Relaxed structures from a DFT study of the C vacancy at the Si core of the 90° Shockley partial in SiC (F-43m)

They can include metastable forms and reference structures, such as a clean host or a free molecule. Learned potentials proposed many of the starting structures, and made any amorphous part.

The defect in the dipole's cell (C287Si288), relaxed in r2SCAN:
575
Lattice="15.0888 -15.1411 0.0158 16.9147 15.1411 -0.0209 0 0 12.3218" pbc="T T T"
C 12.056 -10.41 0.017
Si 13.84 -9.775 0.013
C 8.441 -7.874 0.028
C 13.823 -7.878 0.014
Si 15.609 -7.253 0.008
Si 10.233 -7.218 0.028
C 15.642 -5.362 0.009
C 20.928 -5.385 0.003
C 10.253 -5.284 0.035
Si 22.7 -4.786 0.019
Si 6.6 -4.687 0.025
Si 12.079 -4.695 0.023
Si 17.431 -4.736 0.003
C 22.752 -2.9 0.021
C 27.845 -2.912 0.006
C 6.525 -2.793 0.023
C 12.169 -2.802 0.028
C 17.534 -2.846 0.001
Si 2.87 -2.199 0.013
Si 14.019 -2.188 0.013
C 2.616 -0.311 0.025
C 14.284 -0.306 0.007
Si 0.814 0.322 0.001
Si 6.052 0.365 0.004
C 16.281 2.214 -0.006
C 27.271 2.161 0.007
Si 29.048 2.833 -0.004
C 18.156 4.734 -0.001
C 23.551 4.684 0.032
C 12.875 4.777 -0.003
Si 25.353 5.336 0.011
Si 14.635 5.385 -0.002
Si 19.952 5.355 0.006
C 14.638 7.261 0.003
C 19.967 7.254 0.005
Si 11.106 7.86 0.013
Si 16.402 7.891 -0.001
Si 21.756 7.889 0.013
C 11.081 9.722 0.043
C 16.362 9.777 -0.004
C 21.73 9.791 0.005
Si 12.827 10.36 0.003
Si 18.125 10.409 -0.005
C 18.027 12.298 -0.014
Si 14.471 12.911 -0.017
Si 10.94 0.522 0.103
Si 23.546 2.757 0.066
Si 24.522 -2.322 0.168
C 25.056 -0.498 0.605
Si 8.87 0.604 1.13
C 26.591 -0.49 1.316
C 8.472 2.384 1.419
C 13.057 -12.933 1.548
C 20.041 -10.378 1.528
Si 16.511 -9.773 1.546
C 16.493 -7.885 1.546
C 21.781 -7.889 1.535
Si 18.265 -7.255 1.542
Si 23.548 -7.292 1.545
C 18.292 -5.372 1.543
Si 20.067 -4.757 1.543
C 20.148 -2.872 1.538
Si 16.691 -2.204 1.54
C 22.17 -0.383 1.488
C 16.93 -0.318 1.526
Si 18.758 0.31 1.497
Si 30.177 0.314 1.512
C 3.275 2.224 1.529
C 13.655 2.231 1.533
C 18.961 2.198 1.526
Si 20.796 2.803 1.533
Si 5.003 2.891 1.51
Si 15.43 2.855 1.535
Si 10.22 2.997 1.498
C 15.499 4.742 1.538
C 20.847 4.708 1.544
C 26.245 4.67 1.544
C 10.229 4.831 1.521
Si 6.707 5.393 1.503
Si 11.999 5.4 1.535
Si 17.277 5.369 1.539
C 17.289 7.26 1.54
Si 13.751 7.882 1.544
Si 19.068 7.888 1.543
C 13.714 9.757 1.547
C 19.034 9.783 1.539
Si 15.462 10.399 1.536
Si 20.812 10.421 1.543
C 15.37 12.284 1.524
Si 17.109 12.931 1.525
C 16.892 14.823 1.518
Si 14.821 -12.295 1.55
C 14.742 -10.405 1.551
Si 11.132 -9.798 1.558
C 11.128 -7.878 1.56
Si 7.544 -7.227 1.57
Si 12.928 -7.247 1.556
C 23.542 -5.444 1.555
C 7.541 -5.289 1.568
C 12.96 -5.344 1.559
Si 25.291 -4.835 1.622
Si 14.768 -4.726 1.551
Si 9.342 -4.609 1.57
C 3.811 -2.824 1.56
C 14.871 -2.833 1.553
C 9.352 -2.584 1.568
Si 21.923 -2.274 1.552
Si 26.964 -2.326 1.554
Si 5.59 -2.165 1.574
Si 11.308 -2.111 1.562
C 5.325 -0.276 1.584
C 11.731 -0.271 1.589
Si 3.483 0.336 1.555
Si 13.489 0.343 1.564
Si 26.271 2.73 1.554
Si 22.655 5.328 1.571
C 11.993 7.258 1.55
C 22.666 7.252 1.556
C 25.262 -2.992 1.713
C 24.385 2.108 1.658
Si 23.919 0.233 1.869
C 29.281 -0.333 3.011
Si 21.339 0.267 3.017
Si 27.403 0.267 2.964
Si 10.765 0.46 3.024
C 11.039 2.306 3.033
Si 7.621 2.914 3.002
C 7.595 4.779 3.038
C 15.724 -12.927 3.088
Si 17.476 -12.29 3.087
C 12.052 -10.419 3.093
C 17.401 -10.406 3.084
Si 13.836 -9.78 3.09
Si 19.158 -9.769 3.076
C 8.44 -7.884 3.106
C 13.823 -7.884 3.092
C 19.135 -7.895 3.08
Si 15.608 -7.256 3.087
Si 20.899 -7.281 3.077
Si 10.232 -7.226 3.096
C 15.643 -5.365 3.087
C 20.904 -5.422 3.082
C 10.249 -5.293 3.098
Si 22.669 -4.847 3.089
Si 6.619 -4.672 3.113
Si 12.073 -4.694 3.099
Si 17.43 -4.737 3.083
C 22.675 -3.021 3.088
C 27.848 -2.9 3.101
C 12.149 -2.795 3.108
C 17.531 -2.849 3.08
C 6.567 -2.748 3.12
Si 2.863 -2.204 3.094
Si 14.012 -2.187 3.095
Si 19.323 -2.226 3.075
C 2.634 -0.312 3.084
C 14.283 -0.304 3.108
C 19.544 -0.338 3.054
Si 0.831 0.322 3.071
Si 16.096 0.325 3.084
Si 6.087 0.462 3.132
C 16.284 2.212 3.074
C 21.658 2.155 3.096
C 27.246 2.166 3.067
C 5.869 2.311 3.051
Si 18.086 2.839 3.071
Si 29.036 2.822 3.063
Si 12.806 2.881 3.063
C 18.157 4.732 3.077
C 23.546 4.68 3.132
C 12.856 4.755 3.075
Si 25.352 5.328 3.092
Si 9.348 5.403 3.066
Si 14.625 5.373 3.077
Si 19.954 5.352 3.084
C 9.34 7.255 3.077
C 14.631 7.252 3.082
C 19.969 7.254 3.083
Si 11.108 7.852 3.097
Si 16.397 7.885 3.08
Si 21.761 7.891 3.092
C 11.09 9.703 3.127
C 16.358 9.772 3.077
C 21.74 9.803 3.086
Si 12.826 10.362 3.093
Si 18.121 10.405 3.077
C 18.023 12.294 3.067
Si 14.465 12.919 3.056
Si 8.428 -2.102 3.219
Si 23.534 2.756 3.187
Si 24.355 -2.347 3.266
C 23.843 -0.514 3.731
Si 8.28 0.197 4.112
C 22.302 -0.504 4.403
C 26.734 -0.378 4.548
C 8.486 2.192 4.488
C 13.043 -12.936 4.624
Si 14.815 -12.3 4.627
C 14.737 -10.409 4.63
C 20.043 -10.383 4.618
Si 11.15 -9.779 4.635
Si 16.508 -9.776 4.625
C 11.138 -7.871 4.634
C 16.489 -7.889 4.626
C 21.782 -7.892 4.615
Si 18.26 -7.26 4.62
Si 23.548 -7.286 4.633
Si 7.538 -7.242 4.65
Si 12.933 -7.245 4.632
C 18.286 -5.379 4.623
C 23.543 -5.43 4.642
C 7.537 -5.32 4.65
C 12.966 -5.347 4.631
Si 20.06 -4.771 4.62
Si 14.771 -4.728 4.627
C 20.133 -2.896 4.619
C 3.794 -2.84 4.637
C 14.878 -2.839 4.625
Si 21.904 -2.331 4.609
Si 26.958 -2.271 4.631
Si 5.559 -2.175 4.644
Si 16.692 -2.206 4.62
C 5.238 -0.293 4.634
C 11.493 -0.252 4.648
C 16.932 -0.32 4.617
Si 3.462 0.331 4.625
Si 13.403 0.349 4.626
Si 18.737 0.312 4.6
Si 30.157 0.311 4.571
C 3.276 2.222 4.61
C 13.631 2.229 4.61
C 18.947 2.202 4.615
Si 15.421 2.848 4.612
Si 20.774 2.816 4.621
Si 26.341 2.808 4.64
Si 5.008 2.885 4.603
Si 10.202 2.898 4.581
C 15.493 4.737 4.617
C 20.838 4.715 4.628
C 26.28 4.712 4.627
C 10.217 4.766 4.6
Si 6.711 5.384 4.581
Si 11.986 5.373 4.619
Si 17.274 5.364 4.618
C 11.986 7.238 4.634
C 22.659 7.249 4.637
C 17.286 7.254 4.62
Si 13.747 7.87 4.624
Si 19.066 7.882 4.623
C 13.714 9.744 4.626
C 19.029 9.775 4.618
Si 15.461 10.398 4.616
Si 20.806 10.411 4.624
C 15.368 12.288 4.603
Si 17.109 12.932 4.604
C 16.894 14.824 4.582
Si 25.299 -4.825 4.681
Si 9.356 -4.686 4.66
C 25.277 -2.973 4.738
C 9.385 -2.788 4.691
Si 11.261 -2.15 4.654
C 24.559 2.141 4.742
Si 22.645 5.335 4.653
Si 24.988 0.259 4.953
C 7.848 -0.325 5.98
Si 21.511 0.257 6.047
C 14.269 -0.309 6.148
C 19.63 -0.341 6.1
C 29.363 -0.337 6.126
Si 16.08 0.324 6.143
Si 27.569 0.265 6.082
C 5.893 2.234 6.129
C 21.69 2.155 6.137
C 11.076 2.351 6.142
Si 7.618 2.869 6.057
C 7.596 4.748 6.101
Si 9.348 5.38 6.137
Si 14.47 12.91 6.144
C 15.72 -12.927 6.166
Si 17.473 -12.29 6.163
C 12.055 -10.412 6.177
C 17.401 -10.402 6.163
Si 13.838 -9.776 6.173
Si 19.157 -9.754 6.151
C 8.441 -7.888 6.189
C 13.822 -7.88 6.174
C 19.14 -7.878 6.157
Si 15.607 -7.254 6.168
Si 20.909 -7.263 6.154
Si 10.24 -7.247 6.182
C 15.641 -5.362 6.169
C 20.927 -5.387 6.163
C 10.269 -5.344 6.181
Si 22.699 -4.788 6.179
Si 6.593 -4.71 6.188
Si 12.081 -4.712 6.172
Si 17.43 -4.736 6.163
C 22.751 -2.902 6.183
C 27.844 -2.915 6.168
C 6.514 -2.825 6.186
C 12.178 -2.814 6.163
C 17.534 -2.846 6.16
Si 2.872 -2.201 6.178
Si 8.314 -2.166 6.159
Si 14.019 -2.194 6.162
Si 19.333 -2.224 6.151
C 2.645 -0.31 6.174
Si 0.828 0.322 6.156
Si 6.097 0.342 6.154
C 16.275 2.212 6.153
C 27.271 2.16 6.168
Si 18.078 2.841 6.152
Si 23.544 2.754 6.228
Si 29.047 2.832 6.157
Si 12.825 2.903 6.154
C 18.152 4.731 6.16
C 23.549 4.679 6.194
C 12.869 4.768 6.16
Si 25.351 5.328 6.172
Si 14.63 5.38 6.16
Si 19.948 5.351 6.167
C 9.34 7.237 6.152
C 19.963 7.248 6.166
C 14.635 7.258 6.164
Si 11.103 7.852 6.176
Si 16.399 7.889 6.16
Si 21.751 7.88 6.174
C 11.08 9.715 6.205
C 16.36 9.776 6.158
C 21.723 9.78 6.167
Si 12.826 10.357 6.165
Si 18.124 10.408 6.158
C 18.028 12.299 6.15
Si 24.521 -2.323 6.33
Si 10.899 0.509 6.287
C 25.056 -0.499 6.766
Si 8.812 0.495 7.332
C 26.591 -0.492 7.477
C 22.169 -0.383 7.649
C 8.457 2.31 7.614
Si 6.708 5.382 7.646
C 13.058 -12.932 7.708
Si 14.822 -12.294 7.709
C 14.741 -10.404 7.711
C 20.039 -10.377 7.679
Si 11.133 -9.803 7.722
Si 16.511 -9.773 7.705
C 11.129 -7.887 7.725
C 16.492 -7.885 7.706
C 21.781 -7.896 7.685
Si 18.263 -7.255 7.7
Si 23.547 -7.296 7.703
Si 7.543 -7.235 7.731
Si 12.927 -7.25 7.717
C 18.29 -5.372 7.702
C 23.541 -5.447 7.715
C 7.547 -5.304 7.725
C 12.96 -5.346 7.719
Si 20.065 -4.757 7.702
Si 9.365 -4.67 7.698
Si 14.767 -4.726 7.711
C 20.146 -2.872 7.698
C 3.821 -2.817 7.724
C 14.87 -2.832 7.708
C 9.409 -2.748 7.658
Si 21.921 -2.274 7.712
Si 26.964 -2.327 7.715
Si 5.608 -2.15 7.738
Si 11.33 -2.151 7.699
Si 16.689 -2.204 7.698
C 11.75 -0.298 7.736
C 16.927 -0.318 7.68
Si 3.496 0.339 7.715
Si 13.493 0.331 7.711
Si 18.756 0.309 7.655
Si 30.18 0.315 7.67
C 3.272 2.224 7.686
C 13.649 2.223 7.695
C 18.959 2.198 7.686
Si 26.271 2.728 7.716
Si 20.794 2.803 7.693
Si 4.998 2.893 7.66
Si 10.204 2.946 7.673
Si 15.425 2.851 7.697
C 15.496 4.738 7.699
C 20.846 4.707 7.705
C 26.245 4.666 7.707
C 10.223 4.795 7.69
Si 22.654 5.326 7.732
Si 11.991 5.383 7.699
Si 17.275 5.368 7.7
C 11.989 7.246 7.713
C 22.665 7.249 7.717
C 17.289 7.259 7.702
Si 13.747 7.876 7.705
Si 19.069 7.89 7.704
C 13.713 9.752 7.708
C 19.038 9.786 7.701
Si 15.461 10.397 7.698
Si 20.818 10.427 7.704
C 15.37 12.283 7.686
Si 17.109 12.931 7.686
C 16.898 14.823 7.673
Si 25.29 -4.838 7.783
C 5.348 -0.262 7.755
C 24.385 2.107 7.819
C 25.262 -2.994 7.874
Si 23.918 0.232 8.03
C 9.101 -0.276 9.068
Si 27.405 0.268 9.124
C 15.722 -12.926 9.247
Si 17.473 -12.289 9.246
C 17.401 -10.404 9.243
Si 19.156 -9.766 9.231
C 19.135 -7.893 9.237
Si 15.608 -7.255 9.249
Si 20.898 -7.279 9.229
C 15.641 -5.363 9.25
C 20.904 -5.42 9.239
Si 22.668 -4.846 9.248
Si 17.429 -4.737 9.244
C 22.674 -3.019 9.247
C 17.528 -2.848 9.241
Si 19.321 -2.226 9.236
Si 8.599 -2.101 9.219
C 2.63 -0.308 9.24
C 19.541 -0.337 9.214
C 29.283 -0.333 9.17
Si 0.829 0.323 9.228
Si 16.102 0.325 9.241
Si 21.337 0.267 9.178
Si 10.869 0.353 9.243
C 11.02 2.243 9.21
C 16.288 2.213 9.234
C 27.247 2.166 9.228
C 5.831 2.347 9.218
Si 18.088 2.841 9.231
Si 29.037 2.823 9.225
Si 7.584 2.949 9.155
Si 12.794 2.86 9.229
C 12.849 4.74 9.238
C 18.16 4.735 9.237
C 7.584 4.802 9.189
Si 9.346 5.403 9.223
Si 14.621 5.366 9.239
Si 19.957 5.357 9.244
C 14.629 7.247 9.244
C 9.339 7.255 9.236
C 19.977 7.264 9.243
Si 16.396 7.884 9.241
C 16.359 9.772 9.238
C 21.761 9.828 9.245
Si 18.123 10.407 9.238
C 18.025 12.296 9.228
Si 14.465 12.919 9.217
C 12.052 -10.417 9.259
Si 13.837 -9.778 9.253
C 8.441 -7.883 9.269
C 13.822 -7.881 9.256
Si 10.234 -7.226 9.263
C 10.252 -5.299 9.262
Si 12.075 -4.698 9.262
Si 6.65 -4.638 9.267
C 27.848 -2.9 9.262
C 12.158 -2.799 9.269
C 6.644 -2.671 9.267
Si 2.867 -2.199 9.253
Si 14.018 -2.187 9.255
C 14.295 -0.304 9.264
C 21.658 2.155 9.257
Si 23.534 2.757 9.348
C 23.547 4.681 9.294
Si 25.353 5.329 9.254
Si 11.108 7.851 9.258
Si 21.771 7.904 9.252
C 11.09 9.703 9.287
Si 12.826 10.361 9.254
Si 24.355 -2.347 9.426
Si 6.021 0.496 9.361
C 23.842 -0.512 9.892
Si 8.114 0.525 10.413
C 22.302 -0.503 10.564
C 26.735 -0.377 10.708
Si 30.156 0.312 10.731
C 8.445 2.333 10.692
Si 10.2 2.914 10.744
Si 6.7 5.407 10.738
C 16.892 14.826 10.742
C 13.043 -12.935 10.785
Si 14.815 -12.299 10.788
C 14.739 -10.408 10.792
C 20.034 -10.366 10.781
Si 11.15 -9.772 10.801
Si 16.509 -9.775 10.786
C 11.136 -7.858 10.805
C 16.491 -7.888 10.788
C 21.779 -7.876 10.771
Si 18.262 -7.259 10.781
Si 23.547 -7.278 10.789
Si 7.543 -7.228 10.808
Si 12.933 -7.239 10.798
C 18.287 -5.379 10.784
C 23.544 -5.424 10.8
C 7.546 -5.296 10.81
C 12.963 -5.341 10.801
Si 20.061 -4.772 10.78
Si 25.3 -4.822 10.841
Si 14.769 -4.725 10.792
Si 9.356 -4.645 10.814
C 20.133 -2.896 10.779
C 3.807 -2.832 10.791
C 14.874 -2.835 10.792
C 9.394 -2.715 10.829
Si 21.904 -2.33 10.77
Si 26.959 -2.269 10.792
Si 16.691 -2.204 10.784
Si 5.575 -2.144 10.797
Si 11.29 -2.141 10.826
C 5.17 -0.282 10.83
C 11.593 -0.26 10.839
C 16.933 -0.318 10.78
Si 3.424 0.333 10.8
Si 13.443 0.346 10.801
Si 18.738 0.314 10.762
C 3.26 2.227 10.777
C 13.644 2.228 10.773
C 18.95 2.204 10.775
Si 20.776 2.819 10.781
Si 26.342 2.81 10.801
Si 4.985 2.907 10.769
Si 15.428 2.851 10.772
C 15.497 4.738 10.778
C 20.841 4.72 10.789
C 26.281 4.715 10.79
C 10.219 4.777 10.759
Si 22.648 5.341 10.814
Si 11.988 5.378 10.779
Si 17.277 5.367 10.778
C 11.988 7.242 10.794
C 17.29 7.257 10.78
C 22.664 7.26 10.798
Si 13.748 7.872 10.785
Si 19.07 7.887 10.783
C 13.715 9.746 10.787
C 19.036 9.78 10.778
Si 15.461 10.399 10.777
Si 20.814 10.421 10.782
C 15.368 12.289 10.763
Si 17.109 12.933 10.764
C 25.277 -2.971 10.898
C 24.56 2.143 10.903
Si 24.989 0.26 11.114
C 7.831 -0.249 12.143
Si 21.511 0.258 12.208
Si 27.569 0.266 12.243
Si 7.59 2.958 12.233
C 15.716 -12.926 12.331
Si 17.468 -12.287 12.33
C 17.401 -10.4 12.327
Si 19.156 -9.75 12.32
C 19.141 -7.875 12.322
Si 20.91 -7.259 12.318
Si 19.334 -2.224 12.312
Si 8.31 -2.09 12.308
C 19.631 -0.34 12.262
C 29.364 -0.336 12.287
Si 16.088 0.326 12.313
C 21.691 2.157 12.298
C 5.883 2.258 12.292
C 11.088 2.368 12.298
Si 18.082 2.843 12.314
Si 12.838 2.912 12.311
C 7.579 4.808 12.27
Si 9.345 5.403 12.293
C 9.341 7.254 12.309
